Relaxed structures from a DFT study of these cases:
- an N vacancy with added H near the interface of Al2O3 on GaN(0001)
- an N vacancy near the interface of Al2O3 on GaN(0001)

They can include metastable forms and reference structures, such as a clean host or a free molecule. Learned potentials proposed many of the starting structures, and made any amorphous part.

A periodic cell (Al52Ga75H5N74O79, charge -2), relaxed in r2SCAN:
285
Lattice="11.4785 0 0 -0.4415 11.47 0 -0.3313 -0.3754 23.6772" pbc="T T T"
N 7.866 5.493 0.032
N 0.792 10.088 0.025
N 8.745 2.454 0.104
N 2.527 4.002 0.076
N 10.957 4.783 0.108
N 6.968 8.552 0.14
N 6.544 0.175 0.22
N 0.339 1.685 0.183
N 4.752 6.262 0.156
N 1.688 7.062 0.237
N 3.909 9.368 0.18
N 10.047 7.829 0.282
N 9.154 10.884 0.276
Ga 5.161 1.482 0.674
Ga 2.16 2.192 0.704
Ga 7.359 3.735 0.675
Ga 4.314 4.467 0.748
Ga 2.544 10.627 0.739
Ga 10.48 3.009 0.768
Ga 1.225 5.243 0.795
Ga 9.583 6.001 0.801
Ga 6.56 6.748 0.765
Ga 3.486 7.573 0.809
Ga 0.345 8.356 0.826
Ga 5.676 9.829 0.817
Ga 10.966 11.336 0.796
Ga 8.305 0.731 0.85
Ga 8.689 9.079 0.885
N 5.19 1.447 2.656
N 2.117 2.207 2.666
N 10.51 2.976 2.714
N 7.401 3.732 2.667
N 4.313 4.49 2.699
N 1.234 5.268 2.728
N 9.622 6.018 2.744
N 6.544 6.791 2.715
N 3.449 7.569 2.737
N 5.664 9.862 2.745
N 2.542 10.631 2.694
N 10.961 11.377 2.732
N 8.297 0.697 2.771
N 0.362 8.335 2.752
N 8.735 9.093 2.801
Ga 3.436 0.943 3.348
Ga 5.645 3.221 3.339
Ga 4.775 6.273 3.347
Ga 6.516 0.192 3.369
Ga 0.361 1.7 3.366
Ga 8.735 2.49 3.375
Ga 2.554 3.983 3.364
Ga 10.952 4.754 3.393
Ga 7.85 5.503 3.364
Ga 1.682 7.049 3.388
Ga 10.073 7.805 3.4
Ga 6.967 8.572 3.404
Ga 3.879 9.37 3.357
Ga 0.802 10.111 3.408
Ga 9.188 10.887 3.404
N 6.529 0.197 5.307
N 3.428 0.952 5.298
N 0.358 1.696 5.315
N 8.749 2.479 5.321
N 5.649 3.233 5.291
N 2.547 3.994 5.308
N 10.955 4.756 5.333
N 7.861 5.521 5.305
N 4.782 6.286 5.279
N 1.686 7.049 5.314
N 10.086 7.81 5.338
N 6.983 8.593 5.334
N 3.884 9.385 5.287
N 0.794 10.102 5.341
N 9.197 10.886 5.341
Ga 4.316 4.513 5.937
Ga 3.461 7.583 5.918
Ga -0.072 -0.085 6.005
Ga 8.301 0.688 5.969
Ga 5.191 1.457 5.958
Ga 2.112 2.221 5.993
Ga 10.521 2.971 5.987
Ga 7.412 3.746 5.962
Ga 1.24 5.284 6.01
Ga 9.625 6.029 5.979
Ga 6.541 6.801 5.954
Ga 0.378 8.307 6.027
Ga 8.766 9.092 5.984
Ga 5.65 9.879 5.954
Ga 2.553 10.638 5.976
N 3.516 7.618 7.807
N -0.059 -0.097 7.948
N 8.307 0.681 7.91
N 5.175 1.467 7.897
N 2.1 2.228 7.945
N 10.521 2.952 7.934
N 7.41 3.748 7.903
N 4.306 4.533 7.872
N 1.221 5.287 7.942
N 9.615 6.025 7.915
N 6.567 6.824 7.886
N 8.791 9.094 7.921
N 5.672 9.91 7.884
N 2.54 10.648 7.909
N 0.394 8.284 7.958
Ga 8.74 2.465 8.548
Ga 5.619 3.258 8.516
Ga 4.779 6.335 8.485
Ga 6.999 8.628 8.517
Ga 3.892 9.387 8.514
Ga 6.522 0.224 8.558
Ga 3.414 0.946 8.597
Ga 0.355 1.672 8.636
Ga 2.543 4.031 8.585
Ga 10.924 4.758 8.585
Ga 7.853 5.54 8.569
Ga 10.109 7.787 8.611
Ga 0.806 10.051 8.633
Ga 9.208 10.883 8.583
Ga 1.823 7.072 8.778
N 5.583 3.289 10.44
N 4.783 6.365 10.403
N 6.993 8.69 10.446
N 3.921 9.497 10.435
N 6.495 0.298 10.501
N 3.36 0.969 10.548
N 8.703 2.455 10.48
N 2.506 4.094 10.543
N 10.781 4.689 10.537
N 7.78 5.539 10.522
N 10.025 7.755 10.55
N 9.215 10.899 10.527
N 0.335 1.628 10.627
N 0.795 9.954 10.57
Ga 1.044 5.48 11.026
Ga 3.417 7.691 10.977
Ga 5.66 9.965 11.044
Ga 10.449 2.908 11.134
Ga 7.358 3.732 11.05
Ga 4.315 4.62 11.062
Ga 6.496 6.896 11.079
Ga 8.783 9.116 11.096
Ga 8.281 0.682 11.176
Ga 5.117 1.543 11.162
Ga 2.089 2.293 11.201
Ga 2.514 10.605 11.194
Ga 9.512 6.01 11.257
Ga -0.483 11.228 11.271
Ga 0.41 7.957 11.354
H 2.037 8.087 11.826
H 8.326 0.634 12.711
O 6.658 7.395 12.844
O 4.034 7.505 12.825
O 7.298 3.381 12.885
O 4.742 4.771 12.92
O 1.064 4.97 12.873
O 9.081 9.013 12.944
O 5.407 10.013 12.877
O 4.809 1.922 12.953
O 1.811 2.415 13.072
O 10.362 2.969 13.092
O 9.036 6.116 13.142
O -0.231 10.751 13.101
O 2.581 10.877 13.101
O 0.105 7.864 13.424
Al 5.582 3.316 13.735
Al 8.201 7.687 13.676
Al 0.477 3.549 13.787
Al 5.347 8.375 13.771
Al 8.704 2.889 13.881
Al 4.026 6.108 13.879
Al 0.793 6.344 13.945
Al 4.202 10.866 13.895
Al 10.591 9.274 14.052
Al 1.145 11.215 14.3
Al 2.809 2.436 14.55
O 2.421 6.219 14.736
O 8.617 1.324 14.77
O -0.345 5.225 14.86
Al 9.301 5.711 14.912
O 6.957 8.611 14.88
O 4.259 9.399 14.944
O 5.484 0.454 15.025
O 4.102 3.59 15.012
O 0.367 0.852 15.136
O 5.075 6.83 15.078
O 6.611 2.965 15.241
O 8.943 3.99 15.203
O 9.51 7.578 15.154
O 9.446 10.239 15.248
O 2.974 0.803 15.278
O 0.738 9.761 15.293
Al 10.116 0.504 15.366
O 1.326 3.182 15.394
Al 6.979 1.164 15.588
O 7.5 5.903 15.728
Al 7.954 9.623 15.958
Al 6.48 7.301 16.124
Al 7.438 4.188 16.315
Al 4.448 0.838 16.497
Al 2.412 6.476 16.486
Al 0.599 1.959 16.63
Al -0.182 5.022 16.633
Al 4.051 9.141 16.625
O 7.229 11.081 16.556
Al 4.337 3.959 16.729
O 2.557 8.209 16.844
O 10.306 1.381 16.875
Al 0.98 9.152 16.898
O 9.724 5.805 17.024
O 0.769 6.396 16.965
Al 9.579 7.588 17.021
O 7.945 8.288 17.142
O 6.113 1.421 17.215
O 3.8 2.374 17.31
O 5.301 8.049 17.35
O 5.907 4.488 17.404
O 3.243 5.223 17.422
O 10.78 8.846 17.44
O 3.943 10.733 17.447
O -0.084 3.512 17.532
O 8.485 3.789 17.802
Al 9.561 2.441 18.036
Al 7.129 0.357 18.072
O 1.472 1.385 18.125
O 1.557 9.861 18.498
Al 9.052 5.336 18.712
O 8.472 1.173 18.771
Al 3.31 2.326 18.997
O 9.688 7.227 19.052
Al 5.056 7.668 19.057
Al 10.252 9.261 19.117
Al 1.509 -0.021 19.215
Al 5.885 4.627 19.215
O 5.886 10.775 19.24
O 2.122 3.674 19.342
Al 4.068 10.64 19.337
O -0.645 10.988 19.314
Al 0.297 3.438 19.393
Al 2.914 5.319 19.359
O 4.64 6.004 19.441
O 3.735 8.8 19.438
O 8.67 10.107 19.354
O 10.547 2.168 19.531
O 10.693 4.936 19.496
O 1.67 6.638 19.489
O 3.384 0.601 19.599
Al 9.843 0.471 19.673
O 4.807 3.26 19.698
O 7.527 5.2 19.72
Al 1.934 8.44 19.657
Al -0.197 6.655 19.821
Al 7.098 9.668 19.847
O 6.485 8.076 19.935
O 0.114 8.497 20.09
O 1.566 -0.275 21.141
O 6.729 2.075 21.348
O 0.535 3.596 21.317
O 3.038 5.124 21.302
O 3.97 10.621 21.318
O 9.31 0.613 21.411
O 3.393 2.278 21.547
O 5.804 4.766 21.536
O 2.034 8.655 21.477
Al 5.239 2.932 21.569
O 8.958 3.847 21.579
O 10.794 6.316 21.569
O 7.227 9.75 21.621
Al 3.158 0.452 21.674
Al 7.6 5.124 21.657
O 8.019 6.914 21.724
O 4.824 7.639 21.745
O 10.014 9.255 21.735
Al 0.465 9.589 21.759
Al 8.348 2.123 21.894
Al 2.231 3.636 21.872
Al 10.607 4.512 21.898
Al 6.626 8.061 21.883
Al 4.471 5.891 21.971
Al 3.663 9.004 22.005
Al 9.628 7.518 22.136
Al 8.749 10.465 22.138
H -0.012 1.29 22.839
H 6.248 -0.223 22.876
H 1.351 6.713 22.895
N 3.093 0.51 23.644
N 5.261 2.862 23.642

A periodic cell (Al52Ga75H5N74O79, charge -1, net moment 1 μB), relaxed in r2SCAN:
285
Lattice="11.4785 0 0 -0.4415 11.47 0 -0.3313 -0.3754 23.6772" pbc="T T T"
N 7.847 5.489 0.04
N 0.788 10.08 0.044
N 8.726 2.447 0.114
N 2.519 4.001 0.061
N 10.94 4.777 0.115
N 6.524 0.161 0.236
N 0.324 1.679 0.187
N 4.737 6.257 0.176
N 6.949 8.548 0.158
N 3.892 9.354 0.186
N 1.67 7.055 0.254
N 10.028 7.828 0.308
N 9.141 10.887 0.291
Ga 5.143 1.476 0.673
Ga 2.147 2.192 0.691
Ga 7.34 3.731 0.678
Ga 10.463 3.002 0.766
Ga 4.299 4.459 0.75
Ga 1.213 5.231 0.792
Ga 9.562 5.994 0.803
Ga 6.542 6.742 0.781
Ga 3.467 7.564 0.823
Ga 0.329 8.349 0.84
Ga 5.65 9.817 0.835
Ga 2.535 10.617 0.75
Ga 10.957 11.328 0.803
Ga 8.282 0.724 0.858
Ga 8.667 9.08 0.895
N 5.165 1.433 2.664
N 2.094 2.19 2.662
N 10.48 2.959 2.714
N 7.374 3.721 2.675
N 4.29 4.483 2.711
N 1.207 5.25 2.735
N 6.506 6.778 2.74
N 2.523 10.607 2.714
N 10.936 11.362 2.742
N 8.263 0.681 2.782
N 9.587 6.006 2.751
N 3.415 7.551 2.756
N 0.334 8.32 2.771
N 8.699 9.081 2.814
N 5.623 9.842 2.771
Ga 3.41 0.924 3.344
Ga 5.618 3.207 3.338
Ga 6.483 0.172 3.377
Ga 0.335 1.688 3.355
Ga 8.703 2.476 3.372
Ga 2.531 3.963 3.356
Ga 10.917 4.738 3.379
Ga 7.816 5.49 3.37
Ga 4.737 6.265 3.374
Ga 1.652 7.031 3.396
Ga 10.037 7.792 3.396
Ga 6.933 8.557 3.42
Ga 3.845 9.338 3.391
Ga 0.777 10.098 3.413
Ga 9.159 10.874 3.402
N 6.486 0.162 5.326
N 3.398 0.915 5.3
N 0.321 1.678 5.307
N 8.707 2.457 5.323
N 5.616 3.215 5.296
N 2.522 3.962 5.306
N 10.901 4.731 5.322
N 7.811 5.506 5.319
N 4.721 6.284 5.328
N 1.631 7.021 5.334
N 10.034 7.794 5.341
N 3.833 9.323 5.342
N 9.158 10.866 5.343
N 6.936 8.573 5.36
N 0.759 10.085 5.353
Ga 5.156 1.439 5.95
Ga 4.288 4.491 5.942
Ga 8.263 0.666 5.961
Ga 2.077 2.184 5.971
Ga 10.479 2.946 5.974
Ga 7.378 3.726 5.965
Ga 1.19 5.234 5.966
Ga 9.578 6.011 5.969
Ga 6.493 6.782 5.976
Ga 3.375 7.537 6.005
Ga 0.321 8.293 6.007
Ga 8.718 9.077 5.985
Ga 5.597 9.846 5.98
Ga 2.521 10.608 5.987
Ga 10.922 11.371 5.992
N -0.109 -0.109 7.939
N 8.267 0.654 7.906
N 5.143 1.449 7.891
N 2.069 2.172 7.925
N 10.478 2.922 7.924
N 7.381 3.731 7.914
N 4.289 4.511 7.885
N 1.164 5.193 7.894
N 9.566 6.011 7.912
N 6.495 6.805 7.92
N 0.313 8.287 7.947
N 8.729 9.081 7.931
N 5.581 9.855 7.927
N 2.513 10.604 7.93
N 3.333 7.531 7.963
Ga 6.482 0.195 8.527
Ga 8.705 2.437 8.546
Ga 5.6 3.23 8.524
Ga 2.537 3.961 8.527
Ga 4.716 6.306 8.547
Ga 6.948 8.606 8.536
Ga 3.395 0.91 8.582
Ga 0.318 1.655 8.625
Ga 10.865 4.722 8.559
Ga 7.809 5.523 8.58
Ga 10.034 7.777 8.598
Ga 3.806 9.312 8.583
Ga 0.758 10.069 8.602
Ga 9.167 10.868 8.588
Ga 1.559 6.958 8.737
N 6.481 0.275 10.454
N 3.387 0.919 10.533
N 8.718 2.451 10.48
N 5.606 3.264 10.457
N 2.598 3.957 10.479
N 10.836 4.731 10.512
N 7.796 5.542 10.547
N 4.762 6.362 10.473
N 10.065 7.762 10.546
N 6.976 8.682 10.471
N 3.829 9.354 10.532
N 0.769 10.084 10.548
N 9.193 10.888 10.538
N 0.319 1.644 10.619
Ga 1.242 5.311 10.879
Ga 5.619 9.967 11.018
Ga 5.134 1.51 11.139
Ga 10.459 2.945 11.136
Ga 7.377 3.721 11.063
Ga 4.343 4.583 11.085
Ga 6.509 6.89 11.112
Ga 8.777 9.107 11.121
Ga 8.259 0.675 11.179
Ga 2.1 2.217 11.173
Ga 0.441 8.22 11.166
Ga 2.503 10.609 11.214
Ga 9.552 6.017 11.27
Ga 3.489 7.611 11.331
Ga -0.534 11.285 11.308
H 2.487 6.434 11.833
H 8.275 0.617 12.713
O 0.928 4.976 12.718
O 5.407 10.252 12.837
O 7.314 3.319 12.88
O 4.832 4.759 12.938
O 6.66 7.438 12.883
O 4.845 1.772 12.975
O 1.863 2.442 13.019
O 9.07 8.968 12.959
O 10.39 2.957 13.088
O 4.189 7.662 13.071
O 0.199 7.822 13.122
O -0.26 10.72 13.115
O 2.548 10.833 13.088
O 9.08 6.095 13.151
Al 0.514 3.567 13.747
Al 8.217 7.629 13.713
Al 5.465 8.714 13.74
Al 5.618 3.233 13.758
Al 0.878 6.345 13.82
Al 8.735 2.893 13.901
Al 4.162 6.114 13.911
Al 4.163 11.174 13.915
Al 10.596 9.182 14.059
Al 1.146 11.056 14.323
Al 2.842 2.361 14.51
O 2.483 6.155 14.573
O 8.703 1.325 14.785
O -0.203 5.249 14.845
Al 9.445 5.713 14.928
O 6.916 8.593 14.924
O 4.158 3.483 14.983
O 4.394 9.591 14.951
O 5.618 0.556 15.084
O 9.615 7.613 15.107
O 3.156 0.708 15.171
O 6.702 2.992 15.24
O 8.99 4.033 15.181
O 0.706 9.514 15.201
O 0.5 0.72 15.259
O 1.38 3.116 15.313
O 9.445 10.245 15.257
Al 10.21 0.501 15.394
O 4.848 6.521 15.493
Al 7.103 1.21 15.655
O 7.549 5.969 15.706
Al 7.96 9.635 15.983
Al 6.429 7.269 16.185
Al 7.481 4.245 16.291
Al 2.786 6.569 16.288
Al 4.577 0.909 16.535
Al 0.679 2.041 16.649
Al 0.065 5.23 16.631
Al 4.176 9.297 16.628
O 7.269 11.093 16.61
Al 4.363 3.998 16.686
O 0.964 6.749 16.684
O 2.78 8.276 16.743
O 10.372 1.58 16.802
Al 1.008 8.759 16.798
O 9.885 5.843 16.966
Al 9.584 7.598 17.029
O 7.97 8.283 17.129
O 6.225 1.505 17.275
O 3.847 2.399 17.294
O 5.941 4.509 17.384
O 3.18 5.195 17.378
O 5.385 8.176 17.388
O 10.778 8.831 17.422
O 0.209 3.706 17.514
O 4.043 10.833 17.509
O 8.543 3.858 17.769
Al 9.53 2.461 18.036
Al 7.157 0.364 18.125
O 1.563 1.411 18.116
O 1.548 9.76 18.423
Al 9.09 5.365 18.714
O 8.531 1.174 18.771
Al 3.308 2.317 18.974
O 9.669 7.179 19.027
Al 1.582 -0.071 19.125
Al 5.067 7.702 19.067
Al 10.323 9.343 19.061
Al 5.891 4.633 19.2
O -0.598 11.053 19.231
Al 2.912 5.342 19.32
O 5.944 10.786 19.302
Al 0.344 3.501 19.373
O 2.171 3.678 19.405
O 4.637 6.022 19.371
O 1.624 6.642 19.423
O 8.729 10.117 19.382
Al 4.125 10.656 19.399
O 10.595 2.224 19.457
O 10.703 4.952 19.513
O 3.747 8.823 19.47
O 3.401 0.586 19.607
Al 1.929 8.446 19.648
Al 9.912 0.518 19.689
O 4.827 3.256 19.688
O 7.539 5.193 19.713
Al -0.228 6.679 19.86
Al 7.157 9.652 19.864
O 6.5 8.077 19.954
O 0.085 8.512 20.095
O 1.578 -0.314 21.113
O 6.731 2.067 21.349
O 0.534 3.613 21.315
O 3.034 5.167 21.292
O 9.354 0.638 21.416
O 3.978 10.621 21.35
O 5.794 4.775 21.53
O 2.025 8.622 21.475
O 3.403 2.275 21.553
Al 5.238 2.929 21.551
O 8.953 3.845 21.584
Al 7.594 5.127 21.649
O 10.781 6.328 21.593
O 7.258 9.745 21.638
Al 3.146 0.448 21.673
O 8.016 6.914 21.739
Al 2.24 3.651 21.834
O 4.826 7.634 21.75
O 10.029 9.265 21.781
Al 0.468 9.578 21.773
Al 8.344 2.127 21.909
Al 10.602 4.513 21.901
Al 6.625 8.063 21.898
Al 4.466 5.893 21.995
Al 3.652 8.991 22.006
Al 8.769 10.48 22.149
Al 9.616 7.532 22.163
H -0.032 1.282 22.843
H 6.225 -0.247 22.892
H 1.337 6.711 22.911
N 3.076 0.501 23.65
N 5.25 2.857 23.648

A periodic cell (Al52Ga75H5N74O79, charge +2), relaxed in r2SCAN:
285
Lattice="11.4785 0 0 -0.4415 11.47 0 -0.3313 -0.3754 23.6772" pbc="T T T"
N 7.86 5.497 0.041
N 0.795 10.087 0.045
N 8.739 2.459 0.114
N 2.525 4.006 0.079
N 10.954 4.785 0.136
N 6.54 0.173 0.233
N 0.336 1.688 0.191
N 4.749 6.265 0.177
N 6.963 8.555 0.154
N 3.905 9.363 0.195
N 1.683 7.062 0.263
N 10.045 7.834 0.299
N 9.156 10.893 0.287
Ga 5.16 1.484 0.666
Ga 2.158 2.194 0.693
Ga 7.354 3.739 0.672
Ga 4.314 4.465 0.743
Ga 2.546 10.629 0.739
Ga 8.299 0.733 0.849
Ga 10.473 3.006 0.767
Ga 1.226 5.242 0.801
Ga 9.572 6.005 0.799
Ga 6.558 6.751 0.769
Ga 3.482 7.573 0.819
Ga 0.342 8.357 0.835
Ga 5.671 9.83 0.821
Ga 10.966 11.339 0.794
Ga 8.683 9.088 0.881
N 5.186 1.442 2.664
N 2.111 2.2 2.671
N 10.501 2.971 2.724
N 7.397 3.73 2.679
N 4.31 4.487 2.712
N 6.534 6.789 2.735
N 2.541 10.625 2.709
N 10.951 11.378 2.742
N 8.288 0.693 2.78
N 1.228 5.264 2.756
N 9.609 6.016 2.755
N 3.437 7.563 2.769
N 0.354 8.33 2.782
N 8.721 9.095 2.81
N 5.651 9.857 2.763
Ga 3.434 0.939 3.331
Ga 5.644 3.213 3.323
Ga 2.554 3.969 3.34
Ga 4.771 6.267 3.339
Ga 6.509 0.188 3.36
Ga 0.353 1.699 3.351
Ga 8.725 2.485 3.365
Ga 10.933 4.747 3.369
Ga 7.84 5.497 3.356
Ga 1.673 7.044 3.386
Ga 10.048 7.804 3.374
Ga 6.956 8.57 3.4
Ga 3.873 9.366 3.353
Ga 0.796 10.121 3.386
Ga 9.177 10.887 3.393
N 6.519 0.182 5.318
N 3.426 0.933 5.302
N 0.346 1.695 5.32
N 8.738 2.468 5.33
N 5.647 3.221 5.294
N 2.549 3.97 5.312
N 10.93 4.745 5.337
N 7.852 5.514 5.319
N 4.772 6.281 5.306
N 10.048 7.807 5.337
N 3.871 9.366 5.318
N 0.782 10.117 5.342
N 1.664 7.041 5.378
N 6.964 8.588 5.354
N 9.182 10.88 5.352
Ga 5.188 1.446 5.939
Ga 7.407 3.735 5.947
Ga 4.323 4.491 5.91
Ga 1.216 5.217 5.919
Ga 6.54 6.793 5.943
Ga 3.472 7.574 5.885
Ga 0.313 8.346 5.925
Ga 11.383 -0.078 5.983
Ga 8.285 0.682 5.957
Ga 2.105 2.19 5.962
Ga 10.501 2.957 5.969
Ga 9.607 6.025 5.962
Ga 8.737 9.095 5.972
Ga 5.64 9.877 5.951
Ga 2.545 10.632 5.959
N 8.288 0.669 7.921
N 5.173 1.448 7.894
N 2.096 2.196 7.935
N 10.518 2.957 7.942
N 7.415 3.741 7.907
N 4.318 4.508 7.865
N 1.213 5.232 7.948
N 9.611 6.032 7.927
N 6.543 6.814 7.9
N 3.452 7.574 7.885
N 0.331 8.32 7.931
N 8.764 9.088 7.937
N 5.628 9.883 7.911
N 2.529 10.624 7.921
N -0.078 -0.1 7.952
Ga 1.676 7.04 8.149
Ga 8.735 2.451 8.538
Ga 5.64 3.226 8.5
Ga 2.589 3.964 8.524
Ga 4.783 6.282 8.472
Ga 6.972 8.618 8.512
Ga 3.863 9.374 8.521
Ga 6.507 0.207 8.556
Ga 3.426 0.929 8.571
Ga 0.344 1.671 8.61
Ga 10.888 4.748 8.572
Ga 7.844 5.526 8.555
Ga 10.057 7.792 8.601
Ga 0.791 10.088 8.596
Ga 9.185 10.881 8.575
N 5.63 3.249 10.432
N 4.78 6.309 10.403
N 6.471 0.259 10.514
N 3.396 0.919 10.532
N 8.745 2.463 10.479
N 2.609 3.987 10.489
N 7.825 5.537 10.527
N 6.959 8.669 10.453
N 3.822 9.365 10.47
N 9.203 10.89 10.53
N 0.34 1.648 10.615
N 10.888 4.776 10.555
N 10.068 7.774 10.57
N 0.802 10.02 10.565
H 1.839 6.817 10.776
Ga 1.22 5.148 11.031
Ga 7.392 3.719 11.052
Ga 4.388 4.543 11.081
Ga 6.533 6.862 11.084
Ga 3.652 7.622 11.138
Ga 8.71 9.135 11.118
Ga 5.628 9.945 11.087
Ga 8.268 0.687 11.186
Ga 5.131 1.529 11.189
Ga 2.123 2.203 11.185
Ga 10.47 2.936 11.155
Ga 2.532 10.62 11.217
Ga -0.097 -0.152 11.287
Ga 9.534 6.03 11.312
Ga 0.071 8.533 11.504
H 8.307 0.602 12.717
O 1.128 5.025 12.845
O 6.564 7.393 12.84
O 7.311 3.347 12.866
O 4.806 4.797 12.901
O 3.851 7.498 12.922
O 9.074 8.93 12.931
O 5.279 10.002 12.885
O 4.712 1.983 12.961
O 1.84 2.446 13.002
O -0.24 10.565 13.033
O 10.403 3.009 13.078
O 2.527 10.792 13.081
O 9.039 6.128 13.153
O 0.243 7.806 13.195
Al 8.119 7.652 13.694
Al 5.614 3.321 13.758
Al 0.533 3.56 13.806
Al 8.725 2.909 13.895
Al 4.051 6.038 13.948
Al 5.29 8.406 13.852
Al 0.868 6.346 13.987
Al 4.115 10.921 13.991
Al 10.519 9.171 14.191
Al 1.121 11.077 14.308
Al 2.92 2.362 14.442
O 8.66 1.334 14.746
O -0.258 5.205 14.848
O 2.457 6.17 14.776
Al 9.361 5.737 14.946
O 6.959 8.634 14.86
O 5.56 0.49 15.004
O 4.136 3.625 14.978
O 4.247 9.438 15
O 0.417 0.75 15.121
O 5.089 6.871 15.069
O 9.655 7.644 15.114
O 3.099 0.687 15.156
O 6.665 2.986 15.221
O 8.974 4.027 15.18
O 0.672 9.572 15.239
O 9.418 10.265 15.231
O 1.429 3.087 15.316
Al 10.147 0.521 15.379
Al 7.04 1.185 15.602
O 7.537 5.964 15.638
Al 7.941 9.653 15.966
Al 6.501 7.325 16.153
Al 7.459 4.236 16.288
Al 4.528 0.849 16.512
Al 2.453 6.516 16.515
Al 0.671 1.999 16.619
O 7.253 11.111 16.574
Al 4.332 3.969 16.721
Al -0.125 5.13 16.666
Al 4.084 9.183 16.698
O 10.362 1.514 16.805
O 0.74 6.634 16.808
O 2.622 8.227 16.845
O 9.741 5.837 16.944
Al 0.954 8.996 16.898
Al 9.596 7.617 17.075
O 7.949 8.274 17.089
O 6.162 1.464 17.213
O 3.815 2.367 17.26
O 5.915 4.542 17.354
O 3.203 5.209 17.413
O 5.332 8.062 17.364
O 10.729 8.924 17.444
O 0.106 3.61 17.487
O 3.996 10.777 17.48
O 8.511 3.834 17.762
Al 9.547 2.461 18.021
Al 7.141 0.383 18.098
O 1.534 1.378 18.086
O 1.537 9.825 18.461
O 8.509 1.191 18.749
Al 9.057 5.359 18.709
Al 3.305 2.316 18.96
O 9.677 7.205 18.997
Al 5.071 7.683 19.082
Al 10.282 9.347 19.129
Al 1.548 -0.031 19.185
Al 5.886 4.641 19.194
O 5.914 10.808 19.271
O -0.622 11.051 19.306
Al 0.325 3.49 19.375
O 2.149 3.668 19.368
O 10.719 4.973 19.417
Al 2.924 5.322 19.387
O 4.641 6.013 19.412
O 1.658 6.642 19.431
O 3.744 8.822 19.429
O 8.687 10.137 19.367
Al 4.103 10.661 19.388
O 10.575 2.221 19.471
O 3.393 0.602 19.602
Al 9.874 0.526 19.691
O 4.812 3.267 19.657
O 7.529 5.204 19.704
Al 1.938 8.446 19.656
Al -0.21 6.673 19.828
O 6.502 8.102 19.944
Al 7.119 9.695 19.878
O 0.101 8.501 20.081
O 1.585 -0.292 21.134
O 6.732 2.085 21.34
O 0.531 3.634 21.307
O 3.037 5.148 21.306
O 3.977 10.622 21.336
O 9.332 0.644 21.417
Al 5.239 2.937 21.549
O 5.798 4.771 21.532
O 2.034 8.638 21.476
O 3.409 2.288 21.556
O 8.963 3.86 21.581
Al 7.597 5.132 21.649
O 10.772 6.313 21.559
O 7.244 9.763 21.647
Al 3.161 0.459 21.679
O 8.019 6.92 21.73
O 4.828 7.642 21.743
O 10.028 9.267 21.748
Al 0.476 9.592 21.774
Al 8.344 2.138 21.903
Al 2.233 3.644 21.858
Al 10.606 4.516 21.933
Al 6.631 8.072 21.891
Al 4.475 5.897 21.99
Al 3.66 9 22.014
Al 9.624 7.529 22.148
Al 8.768 10.486 22.144
H -0.02 1.292 22.847
H 6.246 -0.232 22.888
H 1.351 6.714 22.919
N 3.091 0.512 23.654
N 5.263 2.864 23.652
